Computed values

| crystal | space group | system | theory | remark | result |
|---|---|---|---|---|---|
| gas-phase formation of WO2(NH2NH)Cl and HCl from WO2Cl2 and N2H4 by protonolysis | - | - | ωB97X-D3(BJ) | - | d(W–N) of the new bond in the first product 1.94 Å; W–N Mayer bond order in the first product (new bond) 1.28; Hirshfeld partial charge on the W atom of the first product 0.74 e; new H–Cl bond length in the second product 1.28 Å; H-Cl Mayer BO (bond formed, product 2) 0.99 |
| Al_4 on clean GaN(10-10) | - | lowest flat-lying form | r2SCAN+rVV10 | the program warned about an electronic state | d_min(Al-Al) in the cluster 2.74 Å; minimum distance to surface N atoms 1.92 Å; cluster net charge from Bader analysis 3.54 e; μ_spin(cluster), Hirshfeld 0.0 μ_B; adhesion energy of the cluster to the support, without cluster relaxation energy (positive = attractive) 9.99 eV |
| amorphous InGaZnO_x (In/Ga/Zn molar ratio 1/3/2) | - | H atom (neighbours Zn at 1.62 Å (which has 3 O), In at 2.17 Å (4 O); nearest O at 2.25 and 2.39 Å) at interstitial H (charge 0; as H on metal; nearest metals Zn at 1.6 Å, In at 2.2 Å, Ga at 2.5 Å, Ga at 3.1 Å and Ga at 3.2 Å) | HSE06 on r2SCAN geometries | a learned potential made the glass; the structure isn't a minimum in HSE06; this form is never the stable one in HSE06 | site-projected s spin magnetisation (PAW sphere) 0.097 electrons |
| the gas-phase dissociative ionization e⁻ + SiMe2(OSiH3) → SiMe2 + SiH3O⁺ (rearranged) + 2 e⁻ | - | - | CCSD(T)//ωB97X-D3(BJ) | not checked against measurements | thermochemical threshold Eth(0 K) 10.73 eV |
| 52.2°-misoriented bicrystal of CsCl-type RuAl with Al replaced by Ru at the asymmetric Σ75 (3 -4 0)/(2 -11 10) interface | - | lowest arrangement found, 3.0 antisite atoms per nm² | r2SCAN + Landauer transport | this method missed its lab check on pure metals' clean boundaries; includes any change in the boundary's own structure; without spin, though a magnetic state lies lower | added area-specific resistance vs. the undoped boundary 0.243 fΩ m² |
| amorphous SiO2 with 4.1×10¹⁴ OH/cm² | - | Mo(CO)6 adsorbed on a full inhibitor layer of (dimethylamino)trimethylsilane (bound by SiMe3(NMe2) + H* → SiC3H9* + C2H7N; 2.8 per nm²), less one molecule per cell,, 1.45 nm² cell | transition-state theory on rev-vdW-DF2//r2SCAN+rVV10 | not checked against measurements; one patch of a glass that a learned potential made; the slab has a lower form; with estimated vibrations | molecular desorption activation energy from the local Arrhenius slope at 250 °C 0.39 eV; decadic logarithm of the molecular desorption rate constant in s⁻¹ at 150 °C 11.8; decadic logarithm of the molecular desorption rate constant in s⁻¹ at 250 °C 12.7 |
| Al(N(CH3)2)Cl2/RhAl(110) (Al/Rh-terminated) | - | - | r2SCAN+rVV10//rev-vdW-DF2 | the same calculation in rev-vdW-DF2 missed its lab check | binding energy to the surface (negative if bound) -2.60 eV; formation energy relative to Al(s), CH4(g), NH3(g), HCl(g) and H2(g) -2.98 eV |
| tetragonal SnO2 (P42/mnm) with 3.12% of the O atoms replaced by Cl (1.7×10²¹ cm⁻³) | - | periodic array of neutral dopants, at the undoped r2SCAN lattice, site symmetry mm2, no spin-orbit coupling | TASK on r2SCAN geometries | not checked against measurements; another form is close in energy, and other methods may prefer it | cell volume times rms matrix element of the dopant potential between conduction states separated by 0.82 Å⁻¹ and lying 1.90 eV from the band edge 36 eV Å³ |
| fluorinated monoclinic HfO2(-111), with 18.3 F per nm² | - | surface Hf atom (bonded to 3 O and 5 F; 2.1 Å below the adsorbate-free surface's top heavy atom) beside intact adsorbed HfCl4, coverage 0.76 per nm² | r2SCAN ΔSCF on r2SCAN+rVV10 geometries | its lab check passed, but had no case like this; the surface is metastable, as it has a lower form; partly dissociated, with a bond stretched by over 18%; its calibration, in a metal, may not carry over; a bond of the surface opens; less sure for a transition metal in a compound | binding energy Eb of the hafnium 4f7/2 level with respect to the vacuum level of the surface without adsorbates (calibrated to one measured line) 24.93 eV |
| gaseous OsOCl2 | - | name: dichlorooxoosmium | ωB97M-V//ωB97X-D3(BJ) | - | Os 5d character of the excess-electron orbital in the relaxed anion 66 %; O 2p character of the excess-electron orbital in the relaxed anion 25 %; Cl 3p character of the excess-electron orbital in the relaxed anion 5 %; r_rms (added-electron orbital, anion at its optimized geometry) 1.4 Å |
| 3C-SiC | F-43m | Cr on Si's site, charge +2, no free-carrier scattering, 1e20 defects/cm³ | HSE06 (partly with r2SCAN force constants) + T-matrix and Boltzmann transport | the same calculation in r2SCAN missed its lab check on dopants that give free carriers; the defect's scattering is probably a little low; may not be converged in the phonon mesh; from a small supercell, whose images affect the defect strongly | κ_lat at 300 K with the defect modeled as a pure force-constant perturbation 371 W m-1 K-1 |
| reaction Ni(dmap)* → Ni(CH3N(CH2)CH2CH(CH3)O)* + H* on Ni-terminated δ-Ni2Si(100) (axes b < a < c) | - | dmap: 1-dimethylamino-2-propoxide | harmonic transition-state theory on RPBE//rev-vdW-DF2 | the barrier may be too low, as DFT didn't follow the whole path | log10 of the forward rate constant in s⁻¹ at 200 °C -0.3; log10 of the forward rate constant in s⁻¹ at 300 °C 2.1; log10 of the forward rate constant in s⁻¹ at 400 °C 3.8; log₁₀(k_−1/s⁻¹), reverse step, per site with θ = 1 for each reacting adsorbate, T = 300 °C 7.6 |